Relaxed structures from a DFT study of interstitial O near the interface of amorphous SiO2 on amorphous InGaZnO4 (model 2)

They can include metastable forms and reference structures, such as a clean host or a free molecule. Learned potentials proposed many of the starting structures, and made any amorphous part.

A periodic cell (Ga20In20O151Si35Zn20, charge +2, net moment 2 μB), relaxed in HSE06:
246
Lattice="11 0 0 0 11 0 0 0 26.7144" pbc="T T T"
In 0.049 9.005 0.018
O 7.056 1.436 0.102
In 8.414 5.795 0.051
O 3.555 8.937 0.137
Zn 9.106 1.156 0.208
O 7.33 3.912 0.482
Zn 10.694 3.576 0.606
O 6.682 6.876 0.737
Zn 5.925 0.123 0.818
O 6.839 9.446 0.848
O 9.803 10.534 0.946
Ga 2.636 10.449 1.071
Zn 2.654 7.461 1.204
O 9.771 7.8 1.242
Zn 2.071 2.473 1.419
O 4.319 10.963 1.745
O 9.623 2.434 1.808
O 3.907 6.103 1.823
O 1.467 9.176 1.776
O 1.214 4.029 2.102
O 9.096 5.338 2.08
O 1.763 0.809 2.18
In 8.529 9.189 2.169
O 4.833 3.639 2.263
Zn 10.688 0.655 2.395
O 4.103 2.706 2.403
Zn 10.678 6.627 2.411
In 7.937 3.47 2.542
In 5.72 6.687 2.586
O 1.47 6.914 2.933
O 6.745 2.01 3.399
In 2.796 5.431 3.447
O 7.484 7.666 3.414
Ga 4.628 10.327 3.471
O 9.113 10.709 3.48
O 6.761 5.106 3.634
Ga 1.672 8.662 3.625
O 3.557 8.847 3.746
In 0.039 3.573 3.777
Ga 8.474 6.001 3.828
O 6.437 10.221 3.759
Ga 7.626 0.592 4.184
O 0.201 1.615 4.185
Zn 1.985 0.835 4.328
O 9.142 4.055 4.381
O 4.469 6.426 4.436
O 10.053 6.723 4.43
O 3.946 0.648 4.554
O 0.969 10.047 4.64
Zn 5.316 2.16 4.744
O 1.569 4.599 4.977
O 4.344 3.822 5.092
Zn 6.911 8.688 5.113
Zn 10.163 0.132 5.171
Ga 5.699 5.214 5.299
O 1.782 7.786 5.531
Ga 3.718 7.844 5.532
O 8.589 1.31 5.608
O 5.081 9.086 6.007
Ga 2.754 3.615 6.103
O 6.655 6.747 6.095
O 8.292 9.604 6.117
In 0.152 6.436 6.186
O 2.346 1.816 6.254
O 5.999 1.221 6.378
In 8.98 3.25 6.378
O 6.88 4.207 6.418
Ga 1.094 9.492 6.488
In 4.286 0.054 6.631
O 0.019 10.999 6.935
O 3.985 6.741 7.046
O 9.463 5.3 7.065
Zn 7.84 0.399 7.255
O 10.889 3.082 7.283
Ga 7.67 5.789 7.33
O 2.706 9.816 7.286
Ga 0.868 1.541 7.418
O 10.838 8.337 7.436
Zn 5.599 7.776 7.524
Zn 6.235 2.751 7.593
Ga 9.001 8.855 7.61
O 2.983 4.155 7.809
O 8.104 2.3 8.134
O 1.041 6.055 8.128
O 8.155 7.395 8.324
Ga 2.959 6 8.362
Zn 10.895 4.517 8.639
O 4.346 0.603 8.675
O 8.344 10.153 8.782
Zn 3.323 2.568 8.92
O 1.635 1.548 9.068
O 7.116 5.263 9.065
O 5.402 8.76 9.089
O 5.372 3.048 9.223
In 3.511 9.68 9.244
Ga 0.627 7.847 9.263
O 2.517 7.726 9.525
O 4.118 5.772 9.839
Ga 8.645 6.205 9.826
Ga 8.608 2.692 9.867
Ga 5.616 4.692 10.01
O 0.5 9.604 10.046
Zn 9.801 10.582 10.043
O 9.989 1.517 10.133
O 9.452 4.412 10.109
O 10.256 7.111 10.194
In 6.969 8.979 10.382
In 5.099 1.289 10.586
Ga 0.701 2.009 10.563
O 3.545 2.615 10.911
O 0.995 3.83 10.875
O 3.471 10.575 11.119
O 7.39 2.175 11.153
Ga 3.664 7.06 11.193
O 7.82 7.141 11.193
O 6.077 10.649 11.362
O 8.695 9.751 11.527
Ga 2.664 3.929 11.74
O 5.882 4.771 11.813
In 1.526 10.123 11.789
Zn 10.536 4.683 11.936
O 5.253 7.875 11.915
O 0.898 1.112 12.136
O 2.966 5.683 12.295
In 9.602 7.97 12.275
O 2.648 8.261 12.264
In 7.616 0.435 12.463
Zn 6.912 3.398 12.712
O 10.738 6.342 12.801
In 6.657 6.432 12.83
In 4.323 9.607 12.856
Zn 1.415 7.061 13.23
O 0.273 9.06 13.328
O 6.131 1.825 13.473
O 2.534 3.445 13.5
O 8.068 4.76 13.541
O 10.312 3.477 13.609
O 8.118 7.616 13.843
O 2.412 10.453 13.824
O 8.984 0.731 13.853
In 0.905 2.12 13.936
O 5.552 10.477 14.22
In 3.431 5.086 14.334
O 5.247 6.22 14.45
Si 1.1 9.848 14.522
Si 9.155 4.114 14.585
Si 5.577 0.996 14.769
O 0.141 0.07 15.016
O 2.139 6.528 15.1
O 4.13 1.555 15.24
Si 9.498 10.998 15.162
O 8.916 9.523 15.343
O 8.278 3.04 15.42
Si 8.139 8.126 15.381
O 4.003 8.24 15.63
O 9.853 5.027 15.742
O 1.61 2.439 15.773
Si 5.27 7.233 15.751
O 6.583 8.125 15.847
O 1.407 8.919 15.793
O 6.581 1.169 16.038
Si 2.5 7.779 16.088
Si 3.136 2.402 16.169
O 3.828 3.984 16.195
O 9.167 0.811 16.502
Si 7.963 1.878 16.493
O 8.898 7.261 16.487
O 5.033 6.223 16.987
Si 9.396 5.852 17.065
Si 4.615 4.741 17.461
O 3.165 1.923 17.695
O 2.542 7.514 17.659
O 8.2 5.102 17.845
O 5.898 3.899 17.853
O 7.961 2.455 17.995
O 10.544 6.154 18.158
O 0.75 0.759 18.441
Si 7.388 3.871 18.483
O 3.621 4.814 18.699
Si 2.02 1.746 18.813
Si 2.562 7.902 19.23
O 1.398 3.162 19.278
O 9.875 9.755 19.269
O 2.974 9.436 19.494
Si 10.854 0.032 19.59
Si 10.839 6.528 19.712
O 1.111 7.509 19.791
O 2.89 1.061 19.998
O 3.627 7.026 20.049
O 7.387 3.947 20.086
Si 3.772 5.437 20.193
O 9.904 1.104 20.372
O 9.67 7.4 20.432
O 0.102 5.127 20.498
Si 9.282 8.961 20.595
Si 2.549 10.589 20.555
Si 1.237 3.981 20.658
O 0.952 10.506 20.673
O 5.222 5.216 20.792
O 7.69 9.016 20.956
O 2.62 4.727 21.064
Si 6.503 4.441 21.341
Si 9.372 0.549 21.802
O 0.939 2.869 21.796
O 9.799 9.94 21.844
O 7.755 0.492 21.924
O 3.195 10.464 22.006
O 5.96 3.159 22.16
Si 7.24 9.959 22.22
O 7.328 5.447 22.265
O 5.651 9.813 22.33
O 10.015 1.469 22.964
Si 4.42 10.577 23.017
Si 0.426 2.236 23.166
O 4.924 1.062 23.389
O 9.607 4.926 23.412
O 8.853 7.343 23.378
Si 5.399 2.583 23.528
Si 8.258 5.834 23.512
O 7.835 9.66 23.716
O 1.377 1.186 23.989
O 4.053 3.368 24.067
O 0.958 5.946 24.233
O 0.436 3.415 24.265
Si 8.884 8.615 24.367
O 3.921 9.917 24.404
Si 10.783 4.858 24.479
O 6.566 2.779 24.66
O 3.225 7.339 24.723
O 10.309 9.142 24.841
O 7.554 5.595 24.921
Si 2.087 6.348 25.311
Si 4.018 8.617 25.335
O 5.596 8.268 25.418
Si 1.292 1.25 25.602
Si 3.567 3.537 25.583
O 2.835 4.951 25.827
O 8.18 8.1 25.783
O 10.262 4.933 26.045
O 2.494 2.359 26.149
O 1.643 10.813 26.242
O 10.948 1.835 26.305
Si 6.473 2.894 26.268
O 4.866 3.192 26.525
O 1.343 7.106 26.533
Si 6.746 8.201 26.508

A periodic cell (Ga20In20O151Si35Zn20, charge +1, net moment 1 μB), relaxed in HSE06:
246
Lattice="11 0 0 0 11 0 0 0 26.7144" pbc="T T T"
In 0.022 9.008 0.024
O 7.012 1.441 0.118
In 8.418 5.776 0.074
O 3.515 8.97 0.107
Zn 9.074 1.149 0.204
O 7.311 3.917 0.504
Zn 10.733 3.534 0.625
O 6.718 6.885 0.751
Zn 5.902 0.15 0.898
O 6.82 9.458 0.866
O 9.771 10.522 0.946
Ga 2.594 10.454 1.079
Zn 2.662 7.495 1.197
O 9.753 7.789 1.245
Zn 2.225 2.482 1.474
O 3.939 6.166 1.747
O 9.596 2.4 1.786
O 1.456 9.152 1.79
O 4.282 10.905 1.772
O 4.077 2.717 2.12
O 1.179 4.003 2.085
O 9.101 5.321 2.088
O 1.702 0.806 2.157
In 8.507 9.179 2.189
Zn 10.654 0.672 2.39
Zn 10.684 6.612 2.398
In 7.938 3.441 2.555
In 5.729 6.617 2.588
O 1.476 6.862 2.939
O 4.133 3.494 3.16
In 2.806 5.307 3.28
O 6.752 1.976 3.392
O 7.474 7.631 3.432
Ga 4.612 10.272 3.489
O 9.094 10.699 3.498
Ga 1.671 8.612 3.632
O 6.778 5.064 3.659
O 3.56 8.772 3.74
In 0.095 3.576 3.824
Ga 8.49 5.973 3.831
O 6.424 10.191 3.764
Ga 7.596 0.574 4.238
O 0.212 1.609 4.207
Zn 1.979 0.814 4.28
O 9.187 4.044 4.383
O 4.449 6.282 4.431
O 10.055 6.73 4.432
O 3.921 0.628 4.533
Zn 5.244 2.196 4.62
O 0.983 10.024 4.635
O 1.653 4.561 4.985
Zn 6.888 8.663 5.118
Zn 10.174 0.13 5.165
Ga 5.741 5.181 5.354
Ga 3.723 7.743 5.488
O 1.785 7.778 5.548
O 8.616 1.298 5.619
O 4.572 3.719 5.681
O 5.039 9.04 5.986
O 6.641 6.738 6.141
O 8.255 9.596 6.129
Ga 2.78 3.625 6.197
In 0.165 6.46 6.184
O 6.036 1.151 6.306
O 2.383 1.808 6.305
In 9.01 3.231 6.384
O 7.06 4.233 6.413
Ga 1.115 9.496 6.486
In 4.28 0.068 6.604
O 0.027 10.992 6.933
O 9.542 5.315 7.085
O 3.96 6.704 7.055
Zn 7.795 0.401 7.251
O 10.887 3.043 7.327
Ga 7.738 5.804 7.336
O 2.703 9.857 7.315
Ga 0.896 1.517 7.433
Zn 6.183 2.78 7.434
O 10.843 8.359 7.438
Zn 5.557 7.763 7.521
Ga 9.013 8.874 7.604
O 2.778 4.152 7.937
O 8.064 2.283 8.13
O 1.029 6.125 8.169
O 8.213 7.398 8.339
Ga 2.941 6.002 8.394
Zn 10.932 4.528 8.61
O 4.391 0.618 8.666
O 8.339 10.152 8.794
Zn 3.313 2.551 8.944
O 1.634 1.5 9.107
O 5.371 3.099 9.112
O 7.157 5.275 9.072
O 5.416 8.757 9.082
In 3.539 9.704 9.242
Ga 0.632 7.846 9.264
O 2.534 7.746 9.562
Ga 8.595 2.703 9.833
O 4.144 5.794 9.839
Ga 8.677 6.205 9.838
Ga 5.635 4.704 9.972
Zn 9.798 10.589 10.046
O 9.477 4.405 10.115
O 0.48 9.597 10.059
O 9.958 1.523 10.176
O 10.283 7.107 10.242
In 6.999 8.989 10.351
In 5.234 1.355 10.498
Ga 0.679 2.002 10.571
O 3.647 2.627 10.917
O 1.026 3.806 10.909
O 7.352 2.172 11.119
O 3.461 10.566 11.115
Ga 3.667 7.075 11.19
O 7.835 7.153 11.192
O 6.08 10.655 11.339
O 8.7 9.755 11.541
Ga 2.711 3.907 11.736
O 5.91 4.776 11.785
In 1.534 10.113 11.78
Zn 10.562 4.686 11.931
O 5.259 7.882 11.917
O 0.898 1.102 12.143
O 2.982 5.674 12.287
In 9.62 7.968 12.272
O 2.658 8.256 12.297
In 7.613 0.422 12.467
Zn 6.917 3.408 12.699
O 10.742 6.329 12.836
In 6.661 6.443 12.809
In 4.342 9.635 12.823
Zn 1.423 7.053 13.228
O 0.277 9.065 13.33
O 6.173 1.839 13.492
O 2.577 3.431 13.502
O 8.076 4.751 13.55
O 10.328 3.47 13.618
O 8.129 7.609 13.845
O 2.422 10.467 13.828
O 8.975 0.721 13.865
In 0.93 2.12 13.928
O 5.579 10.487 14.203
In 3.45 5.092 14.319
O 5.265 6.222 14.447
Si 1.112 9.852 14.517
Si 9.168 4.108 14.588
Si 5.602 1 14.769
O 0.149 0.069 15.021
O 2.155 6.518 15.107
O 4.153 1.553 15.238
Si 9.509 10.991 15.167
O 8.298 3.037 15.439
Si 8.15 8.12 15.381
O 8.938 9.511 15.356
O 4.016 8.24 15.635
O 9.865 5.023 15.748
Si 5.285 7.237 15.745
O 1.63 2.443 15.768
O 6.592 8.137 15.844
O 1.419 8.916 15.787
O 6.594 1.164 16.052
Si 2.512 7.777 16.084
Si 3.158 2.408 16.158
O 3.856 3.987 16.187
O 9.177 0.8 16.512
Si 7.977 1.871 16.503
O 8.886 7.246 16.496
O 5.059 6.224 16.984
Si 9.409 5.845 17.07
Si 4.637 4.743 17.454
O 3.186 1.932 17.686
O 2.551 7.515 17.657
O 5.919 3.904 17.859
O 8.233 5.086 17.873
O 7.969 2.442 18.009
O 10.564 6.165 18.152
O 0.768 0.763 18.421
Si 7.405 3.86 18.501
O 3.637 4.817 18.688
Si 2.035 1.752 18.797
Si 2.578 7.903 19.226
O 9.892 9.756 19.248
O 1.411 3.166 19.263
O 2.992 9.437 19.488
Si 10.869 0.035 19.568
Si 10.855 6.531 19.709
O 1.131 7.508 19.796
O 2.904 1.065 19.981
O 3.647 7.027 20.041
O 7.393 3.932 20.104
Si 3.786 5.437 20.184
O 9.919 1.111 20.343
O 9.687 7.408 20.424
O 0.112 5.126 20.489
Si 2.563 10.595 20.543
Si 9.296 8.97 20.579
O 0.966 10.508 20.65
Si 1.248 3.978 20.65
O 5.234 5.212 20.783
O 7.704 9.026 20.931
O 2.63 4.73 21.051
Si 6.507 4.437 21.357
Si 9.383 0.563 21.776
O 0.956 2.858 21.777
O 9.813 9.955 21.82
O 7.765 0.505 21.883
O 3.203 10.478 21.993
O 5.954 3.167 22.181
Si 7.249 9.974 22.193
O 7.324 5.454 22.275
O 5.659 9.833 22.291
O 10.017 1.49 22.934
Si 4.432 10.584 23.005
Si 0.436 2.24 23.157
O 4.931 1.066 23.387
O 9.597 4.933 23.421
O 8.835 7.357 23.373
Si 8.254 5.846 23.526
Si 5.387 2.591 23.553
O 7.842 9.682 23.686
O 1.367 1.183 23.983
O 4.032 3.364 24.072
O 0.454 3.436 24.233
O 0.928 5.971 24.239
Si 8.873 8.631 24.365
O 3.937 9.901 24.374
Si 10.775 4.859 24.489
O 6.547 2.79 24.686
O 3.208 7.342 24.717
O 10.304 9.146 24.83
O 7.557 5.614 24.936
Si 2.064 6.362 25.316
Si 4.008 8.618 25.33
O 5.58 8.252 25.444
Si 1.263 1.254 25.603
Si 3.536 3.543 25.591
O 2.796 4.956 25.816
O 8.163 8.145 25.775
O 2.465 2.359 26.135
O 10.26 4.902 26.054
O 10.89 1.831 26.244
O 1.605 10.813 26.242
Si 6.438 2.907 26.3
O 4.842 3.246 26.529
O 1.326 7.119 26.539
Si 6.741 8.212 26.527

A periodic cell (Ga20In20O151Si35Zn20, charge +1, net moment 1 μB), relaxed in HSE06:
246
Lattice="11 0 0 0 11 0 0 0 26.7144" pbc="T T T"
In 8.386 5.739 0.042
In 0.036 8.999 0.009
O 6.972 1.412 0.098
O 3.528 9.01 0.109
Zn 9.019 1.096 0.175
O 7.252 3.905 0.5
Zn 10.626 3.493 0.592
O 6.737 6.887 0.724
Zn 5.886 0.117 0.897
O 6.835 9.446 0.882
O 9.77 10.495 0.932
Ga 2.587 10.491 1.079
Zn 2.688 7.53 1.208
O 9.8 7.754 1.232
Zn 2.123 2.559 1.485
O 9.501 2.331 1.741
O 3.981 6.237 1.781
O 1.467 9.179 1.795
O 4.269 10.956 1.789
O 0.947 4.056 2.002
O 1.689 0.847 2.14
O 9.074 5.296 2.059
In 8.563 9.142 2.174
Zn 10.754 6.496 2.294
Zn 10.633 0.691 2.367
In 7.908 3.433 2.543
O 4.731 3.11 2.587
O 3.483 3.459 2.588
In 5.782 6.661 2.578
O 1.506 6.875 2.93
O 6.814 1.934 3.421
In 2.892 5.412 3.383
O 7.524 7.637 3.429
Ga 4.616 10.295 3.493
O 9.14 10.659 3.502
Ga 1.66 8.629 3.628
O 6.79 5.087 3.652
In 0.076 3.624 3.821
Ga 8.524 5.964 3.806
O 3.546 8.818 3.771
O 6.426 10.178 3.776
Ga 7.647 0.523 4.225
Zn 1.984 0.84 4.249
O 0.215 1.649 4.191
O 9.152 4.029 4.38
O 4.499 6.38 4.448
O 10.113 6.664 4.394
O 3.926 0.651 4.534
Zn 5.297 2.171 4.619
O 0.989 10.047 4.638
O 1.624 4.612 4.993
Zn 6.893 8.653 5.117
Zn 10.218 0.158 5.156
O 4.465 3.778 5.345
Ga 5.747 5.189 5.317
O 1.783 7.79 5.543
Ga 3.725 7.812 5.515
O 8.624 1.271 5.63
O 5.06 9.076 6.014
Ga 2.783 3.623 6.14
O 6.654 6.739 6.136
O 8.247 9.585 6.139
In 0.192 6.425 6.159
O 6.014 1.194 6.333
O 2.383 1.815 6.293
In 8.991 3.223 6.369
O 6.982 4.214 6.429
Ga 1.11 9.494 6.485
In 4.266 0.09 6.607
O 0.033 10.995 6.942
O 9.513 5.301 7.072
O 3.963 6.739 7.057
Zn 7.807 0.38 7.245
O 10.886 3.055 7.298
Ga 7.716 5.79 7.339
O 2.707 9.846 7.306
Ga 0.894 1.53 7.424
O 10.846 8.344 7.437
Zn 6.224 2.747 7.515
Zn 5.579 7.771 7.522
Ga 9.017 8.856 7.604
O 2.894 4.154 7.871
O 8.092 2.278 8.135
O 1.038 6.089 8.149
O 8.201 7.39 8.344
Ga 2.954 5.997 8.378
Zn 10.887 4.532 8.592
O 4.378 0.612 8.672
O 8.348 10.141 8.795
Zn 3.322 2.559 8.931
O 1.636 1.53 9.094
O 7.148 5.265 9.079
O 5.417 8.742 9.098
O 5.381 3.074 9.162
In 3.539 9.688 9.235
Ga 0.634 7.839 9.254
O 2.531 7.734 9.55
Ga 8.604 2.696 9.848
O 4.135 5.778 9.842
Ga 8.671 6.204 9.839
Ga 5.632 4.697 9.99
O 0.496 9.595 10.05
Zn 9.814 10.585 10.036
O 9.473 4.404 10.115
O 9.972 1.518 10.173
O 10.284 7.103 10.23
In 7.011 8.991 10.347
In 5.18 1.32 10.536
Ga 0.69 2.008 10.571
O 3.612 2.62 10.915
O 1.019 3.811 10.917
O 7.369 2.171 11.134
O 3.476 10.566 11.112
Ga 3.667 7.068 11.186
O 7.836 7.151 11.196
O 6.09 10.646 11.348
O 8.712 9.755 11.535
Ga 2.701 3.913 11.741
O 5.901 4.772 11.801
In 1.539 10.116 11.777
Zn 10.557 4.686 11.935
O 5.254 7.869 11.924
O 0.906 1.103 12.141
O 2.975 5.678 12.291
In 9.62 7.968 12.274
O 2.654 8.258 12.281
In 7.628 0.427 12.456
Zn 6.917 3.401 12.706
O 10.739 6.331 12.833
In 6.663 6.44 12.816
In 4.343 9.618 12.828
Zn 1.424 7.052 13.221
O 0.278 9.066 13.325
O 6.163 1.827 13.484
O 2.577 3.433 13.506
O 10.325 3.467 13.62
O 8.074 4.749 13.555
O 8.13 7.611 13.848
O 2.423 10.461 13.823
O 8.973 0.711 13.872
In 0.93 2.12 13.928
O 5.564 10.477 14.212
In 3.453 5.095 14.32
O 5.266 6.224 14.451
Si 1.112 9.851 14.513
Si 9.165 4.103 14.592
Si 5.596 0.992 14.766
O 0.151 0.069 15.02
O 2.152 6.52 15.099
O 4.151 1.557 15.237
Si 9.511 10.983 15.172
O 8.294 3.03 15.439
Si 8.148 8.117 15.385
O 8.953 9.499 15.366
O 4.011 8.24 15.632
Si 5.284 7.242 15.747
O 1.629 2.445 15.77
O 9.86 5.016 15.755
O 6.588 8.147 15.84
O 1.415 8.915 15.783
O 6.592 1.154 16.045
Si 2.507 7.776 16.079
Si 3.158 2.413 16.157
O 3.855 3.992 16.184
O 9.176 0.793 16.515
Si 7.973 1.862 16.501
O 8.865 7.23 16.502
O 5.062 6.23 16.987
Si 9.402 5.835 17.078
Si 4.637 4.747 17.452
O 3.187 1.941 17.686
O 2.544 7.51 17.651
O 5.916 3.904 17.852
O 8.239 5.069 17.892
O 7.957 2.428 18.008
O 10.562 6.168 18.151
O 0.767 0.772 18.412
Si 7.397 3.845 18.505
O 3.634 4.824 18.683
Si 2.033 1.761 18.793
Si 2.571 7.911 19.217
O 9.886 9.766 19.237
O 1.409 3.176 19.258
O 2.986 9.446 19.468
Si 10.866 0.044 19.556
Si 10.852 6.54 19.707
O 1.125 7.521 19.789
O 2.9 1.072 19.978
O 3.639 7.038 20.036
O 7.37 3.9 20.109
Si 3.783 5.448 20.177
O 9.919 1.123 20.33
O 9.682 7.419 20.417
O 0.114 5.136 20.489
Si 2.559 10.598 20.53
Si 1.249 3.987 20.647
Si 9.292 8.982 20.571
O 0.962 10.512 20.637
O 5.236 5.232 20.766
O 7.7 9.04 20.925
O 2.633 4.737 21.047
Si 6.495 4.443 21.354
Si 9.38 0.578 21.763
O 0.961 2.865 21.773
O 9.81 9.97 21.808
O 7.762 0.522 21.868
O 3.2 10.469 21.978
O 5.912 3.202 22.201
O 7.337 5.463 22.243
Si 7.25 9.992 22.187
O 5.661 9.847 22.291
O 10.014 1.504 22.92
Si 4.423 10.588 22.995
Si 0.433 2.25 23.152
O 8.827 7.381 23.349
O 4.905 1.077 23.371
O 9.61 4.966 23.393
Si 8.257 5.866 23.497
Si 5.343 2.604 23.562
O 7.853 9.709 23.678
O 1.359 1.19 23.981
O 3.982 3.354 24.1
O 0.448 3.447 24.224
O 0.937 5.977 24.261
Si 8.883 8.649 24.348
O 3.926 9.902 24.361
Si 10.771 4.872 24.478
O 6.49 2.805 24.703
O 3.22 7.341 24.747
O 10.32 9.148 24.811
O 7.545 5.629 24.897
Si 2.073 6.36 25.341
Si 4.012 8.634 25.335
O 5.588 8.283 25.443
Si 1.218 1.247 25.599
Si 3.494 3.524 25.622
O 8.175 8.168 25.761
O 2.797 4.957 25.853
O 10.224 4.899 26.028
O 10.82 1.798 26.199
O 2.392 2.371 26.164
O 1.583 10.813 26.241
Si 6.379 2.877 26.318
Si 6.758 8.224 26.515
O 4.776 3.17 26.577
O 1.342 7.126 26.562

A periodic cell (Ga20In20O151Si35Zn20), relaxed in HSE06:
246
Lattice="11 0 0 0 11 0 0 0 26.7144" pbc="T T T"
In 8.405 5.82 0.049
In 0.066 9.013 0.025
Zn 9.056 1.113 0.11
O 3.551 9.026 0.121
O 7.278 3.962 0.423
Zn 10.752 3.504 0.56
O 6.766 7.003 0.749
O 6.869 9.589 0.907
O 9.794 10.509 0.914
Ga 2.638 10.499 1.067
Zn 2.717 7.537 1.218
O 9.809 7.766 1.248
Zn 6.104 0.415 1.294
O 9.576 2.378 1.702
Zn 2.392 2.565 1.674
O 4.006 6.216 1.701
O 4.293 0.003 1.821
O 1.498 9.169 1.789
O 1.028 4.056 2.01
O 9.06 5.303 2.041
O 1.662 0.847 2.072
In 8.548 9.153 2.184
Zn 10.602 0.718 2.318
Zn 10.748 6.492 2.317
In 7.912 3.411 2.431
In 5.768 6.639 2.571
O 6.715 1.753 2.814
O 3.593 3.317 2.916
O 1.529 6.799 2.92
In 2.898 5.229 3.204
O 7.512 7.591 3.45
Ga 4.572 10.229 3.496
O 9.026 10.72 3.467
O 6.749 5.011 3.619
Ga 1.641 8.554 3.608
O 3.525 8.732 3.721
O 6.379 10.114 3.739
In 0.073 3.587 3.775
Ga 8.496 5.917 3.788
Ga 7.483 0.624 4.142
Zn 1.881 0.714 4.092
Zn 4.756 2.358 4.054
O 0.191 1.614 4.188
O 9.126 3.974 4.321
O 4.458 6.296 4.404
O 10.097 6.613 4.373
O 3.748 0.54 4.517
O 0.891 9.956 4.595
Zn 10.133 0.112 5.098
O 1.522 4.607 5.079
Zn 6.859 8.668 5.102
O 6.151 1.551 5.185
Ga 5.712 5.152 5.312
Ga 3.704 7.73 5.458
O 1.765 7.761 5.538
O 8.609 1.264 5.593
O 4.479 3.755 5.57
O 4.968 9.07 5.989
In 0.252 6.304 6.084
O 6.614 6.728 6.133
Ga 2.743 3.648 6.19
O 8.228 9.559 6.153
In 8.984 3.199 6.326
O 2.418 1.815 6.428
O 7.026 4.226 6.407
O 5.945 1.13 6.539
Ga 1.043 9.444 6.453
In 4.039 0.142 6.566
O 10.981 10.972 6.895
O 9.52 5.279 7.047
O 3.928 6.712 7.05
Zn 7.93 0.366 7.253
O 10.839 3 7.333
Ga 7.719 5.79 7.313
O 2.596 9.84 7.342
Ga 0.856 1.48 7.431
O 10.825 8.319 7.445
Zn 6.191 2.871 7.502
Zn 5.528 7.785 7.479
Ga 9.011 8.811 7.594
O 2.786 4.149 7.947
O 8.049 2.257 8.123
O 1.014 6.096 8.157
O 8.191 7.357 8.348
Ga 2.931 5.99 8.39
O 4.344 0.593 8.647
Zn 10.877 4.522 8.555
O 8.359 10.102 8.802
Zn 3.256 2.518 8.92
O 1.576 1.464 9.121
O 7.148 5.224 9.068
O 5.402 8.711 9.091
O 5.337 3.078 9.158
Ga 0.61 7.811 9.228
In 3.53 9.664 9.211
O 2.516 7.72 9.566
Ga 8.58 2.689 9.822
O 4.139 5.785 9.842
Ga 8.66 6.175 9.83
Ga 5.622 4.696 9.986
Zn 9.808 10.56 10.041
O 9.467 4.384 10.112
O 0.467 9.556 10.07
O 9.921 1.496 10.21
O 10.271 7.077 10.239
In 7.003 8.978 10.323
In 5.17 1.311 10.49
Ga 0.646 1.989 10.584
O 3.584 2.578 10.911
O 1.002 3.78 10.947
O 7.341 2.175 11.118
O 3.467 10.54 11.096
Ga 3.653 7.066 11.178
O 7.823 7.134 11.184
O 6.081 10.644 11.324
O 8.691 9.739 11.54
Ga 2.696 3.888 11.733
O 5.886 4.766 11.804
In 1.535 10.102 11.762
Zn 10.544 4.681 11.925
O 5.245 7.863 11.925
O 0.881 1.08 12.152
In 9.618 7.954 12.248
O 2.96 5.662 12.277
O 2.651 8.246 12.296
In 7.626 0.431 12.425
Zn 6.91 3.396 12.695
O 10.725 6.316 12.844
In 6.658 6.438 12.803
In 4.341 9.618 12.811
Zn 1.41 7.042 13.209
O 0.269 9.058 13.319
O 6.173 1.823 13.488
O 2.593 3.418 13.507
O 10.324 3.456 13.63
O 8.07 4.736 13.557
O 8.131 7.598 13.841
O 2.416 10.462 13.817
O 8.947 0.698 13.872
In 0.936 2.113 13.925
O 5.548 10.474 14.209
In 3.455 5.096 14.297
O 5.267 6.222 14.444
Si 1.104 9.847 14.499
Si 9.164 4.095 14.595
Si 5.597 0.987 14.762
O 0.143 0.064 15.011
O 2.151 6.512 15.091
O 4.157 1.562 15.238
Si 9.503 10.974 15.164
Si 8.146 8.108 15.374
O 8.961 9.484 15.369
O 8.293 3.028 15.452
O 4.009 8.239 15.616
Si 5.285 7.246 15.732
O 1.633 2.445 15.768
O 9.86 5.012 15.757
O 6.584 8.158 15.822
O 1.411 8.912 15.77
O 6.589 1.142 16.047
Si 3.163 2.425 16.15
Si 2.505 7.774 16.059
O 3.86 4.006 16.176
O 9.172 0.783 16.511
Si 7.969 1.851 16.502
O 8.84 7.216 16.503
O 5.079 6.239 16.979
Si 9.402 5.831 17.08
Si 4.647 4.757 17.442
O 2.55 7.51 17.632
O 3.201 1.971 17.684
O 5.924 3.907 17.839
O 8.255 5.051 17.903
O 7.949 2.412 18.013
O 10.56 6.183 18.151
O 0.786 0.804 18.411
Si 7.398 3.835 18.508
O 3.654 4.847 18.679
Si 2.052 1.79 18.797
Si 2.578 7.938 19.19
O 9.902 9.798 19.239
O 1.436 3.204 19.271
O 3.001 9.474 19.419
Si 10.891 0.069 19.558
Si 10.865 6.567 19.703
O 1.129 7.561 19.763
O 2.925 1.093 19.973
O 3.642 7.073 20.019
O 7.365 3.894 20.11
Si 3.813 5.487 20.166
O 9.962 1.156 20.338
O 9.698 7.448 20.416
O 0.154 5.172 20.489
Si 2.591 10.612 20.508
Si 9.316 9.015 20.579
O 0.995 10.522 20.622
Si 1.286 4.018 20.661
O 5.283 5.313 20.73
O 7.728 9.084 20.941
O 2.676 4.767 21.047
Si 6.495 4.468 21.349
Si 9.426 0.611 21.774
O 1.001 2.901 21.788
O 9.852 10.001 21.806
O 7.806 0.566 21.866
O 3.247 10.454 21.942
O 5.824 3.245 22.153
Si 7.289 10.04 22.208
O 7.365 5.447 22.254
O 5.704 9.88 22.32
O 10.072 1.523 22.931
Si 4.439 10.604 22.997
Si 0.484 2.284 23.178
O 4.892 1.107 23.345
O 8.791 7.441 23.337
O 9.657 5.052 23.395
Si 5.31 2.641 23.538
Si 8.278 5.908 23.501
O 7.916 9.787 23.69
O 1.43 1.245 24
O 3.96 3.366 24.119
O 0.462 3.493 24.228
O 1.003 6.002 24.26
O 3.91 9.912 24.343
Si 8.903 8.688 24.366
Si 10.809 4.927 24.491
O 6.493 2.886 24.623
O 3.292 7.346 24.775
O 10.365 9.125 24.81
O 7.575 5.679 24.902
Si 2.128 6.375 25.359
Si 4.049 8.67 25.351
O 5.634 8.383 25.453
Si 1.276 1.267 25.628
Si 3.521 3.525 25.663
O 8.192 8.246 25.782
O 2.83 4.966 25.88
O 10.259 4.946 26.035
O 10.853 1.812 26.162
O 2.431 2.383 26.221
Si 6.438 2.903 26.245
O 1.623 10.813 26.227
O 4.832 3.158 26.576
O 1.374 7.145 26.56
Si 6.779 8.361 26.558
O 7.064 1.444 26.671
